Computed values

Cu5NiPt2 (Pbam), neutral Cu-site vacancy (site 2 of 3), 32-atom host supercell
functional: HSE06 hybrid DFT
density of electronic states g(E) within roughly 0.4 eV on either side of the Fermi level: 0.359 states/eV per atom